We ran EAM (force field) on CoPtPdNi [Pmmm] (remark: without LO-TO splitting) and found that its highest phonon wavenumber at q = 0 (without LO–TO splitting) is 258 cm^-1.
We ran PET-OMat-S (machine-learned potential) on Ta6PtAl [P-4m2] (remark: without LO-TO splitting) and found that its highest phonon wavenumber at q = 0 (without LO–TO splitting) is 289 cm^-1.
We ran DFT-LDA on CaGa₂P₂ [P6₃/mmc] (at p = 1 GPa) (remark: without LO-TO splitting) and found that its highest phonon wavenumber at q = 0 (without LO–TO splitting) is 334 cm^-1.
We ran PET-OMAD-S (machine-learned potential) on HfZrSi4 [F222] (remark: without LO-TO splitting) and found that its highest phonon wavenumber at q = 0 (without LO–TO splitting) is 354 cm^-1.
We ran GGA-PBEsol on K₂NiO₂ [I4/mmm] (biaxially strained by -3.6% in the (001) plane, cell otherwise fixed) (remark: without LO-TO splitting) and found that its highest phonon wavenumber at q = 0 (without LO–TO splitting) is 837 cm^-1.
When RhPt [R3̄m] (+0.8% equibiaxial strain in (0001)) is calculated with PET-MAD-S 1.6 (machine-learned potential) (remark: without LO-TO splitting), the highest phonon wavenumber at q = 0 (without LO–TO splitting) is 228 cm^-1.
We ran PET-OMat-S+D3(BJ) (machine-learned potential) on Cd2PI [R3m] (+1.5% biaxial strain in the (0001) plane) (remark: without LO-TO splitting) and found that its highest phonon wavenumber at q = 0 (without LO–TO splitting) is 298 cm^-1.
We ran SevenNet-l3i5 (machine-learned potential) on LiNaTa₂O₆ [R3] (remark: without LO-TO splitting) and found that its highest phonon wavenumber at q = 0 (without LO–TO splitting) is 904 cm^-1.
We ran GGA-PBEsol on ScCrH₂ [Pmmm] (under uniaxial strain of +1% in the [001] direction) (remark: without LO-TO splitting) and found that its highest phonon wavenumber at q = 0 (without LO–TO splitting) is 1453 cm^-1.
We ran PET-OMAD-S (machine-learned potential) on InGaAlP₃ [P3m1] (-2.25% uniaxial deformation along [11̄00], cell otherwise fixed) (remark: without LO-TO splitting) and found that its highest phonon wavenumber at q = 0 (without LO–TO splitting) is 435 cm^-1.
We ran GFN1-xTB (tight binding) on alpha-Ti [P6₃/mmc] (under uniaxial strain of +0.75% in the [0001] direction) (remark: without LO-TO splitting) and found that its highest phonon wavenumber at q = 0 (without LO–TO splitting) is 303 cm^-1.
When GaAlN₂ [P3m1] (+1.5% equibiaxial strain in (0001)) is calculated with GGA-PBE (remark: without LO-TO splitting), the highest phonon wavenumber at q = 0 (without LO–TO splitting) is 674 cm^-1.